Calculated properties

CaFe2O4-type O₄SrY₂
functional: Boltzmann equation in the hybrid HSE06
off-diagonal share of the lattice thermal conductivity at 300 K in an HSE06 BTE calculation: 12.00 %
ratio of the largest to the smallest principal lattice thermal conductivity at 300 K calculated with the HSE06 hybrid functional: 2.57
smallest eigenvalue of the HSE06 κl tensor at 300 K: 2.60 W/m-K
mean relative phonon linewidth at 300 K (HSE06): 2.6 %
mean phonon thermal conductivity at 300 K from Boltzmann transport with the HSE06 hybrid functional: 4.02 W/m-K
expt.: thermal conductivity = 7.6 W/(m K) (polycrystal, 300 K, 98.8% dense, laser flash)

normal spinel Al₂MgO₄
functional: Boltzmann equation in the hybrid HSE06
off-diagonal share of the lattice thermal conductivity at 300 K in an HSE06 BTE calculation: 3.47 %
ratio of κL along the most conductive direction to that along the least conductive at 300 K (Boltzmann transport, HSE06): 1.00
smallest eigenvalue of the HSE06 κl tensor at 300 K: 36.1 W/m-K
mean relative phonon linewidth at 300 K (BTE, HSE06): 0.79 %
mean phonon thermal conductivity at 300 K from Boltzmann transport with the HSE06 hybrid functional: 36.10 W/m-K
expt.: thermal conductivity = 14.6 W/(m K) (spinel, 300 K)

MgHg2Se3 (Imm2)
functional: Boltzmann equation in the hybrid HSE06
off-diagonal share of the lattice thermal conductivity at 300 K in an HSE06 BTE calculation: 7.00 %
ratio of κL along the most conductive direction to that along the least conductive at 300 K (Boltzmann transport, HSE06): 1.78
HSE06-BTE phonon thermal conductivity at 300 K, minimised over all directions: 0.89 W/m-K
mean relative phonon linewidth at 300 K (BTE, HSE06): 5.30 %
HSE06 lattice thermal conductivity κ_lat at 300 K, averaged over x, y and z: 1.21 W/m-K

OSe₃Zn₄ (P4̄3m)
functional: Boltzmann equation in the hybrid HSE06
off-diagonal share of the lattice thermal conductivity at 300 K in an HSE06 BTE calculation: 2.07 %
ratio of κL along the most conductive direction to that along the least conductive at 300 K (Boltzmann transport, HSE06): 1.00
HSE06-BTE phonon thermal conductivity at 300 K, minimised over all directions: 8.07 W/m-K
mean relative phonon linewidth at 300 K (BTE, HSE06): 1.41 %
mean phonon thermal conductivity at 300 K from Boltzmann transport with the HSE06 hybrid functional: 8.07 W/m-K
isotropically averaged κph for 20 nm grains at 300 K at the HSE06 level: 2.41 W/m-K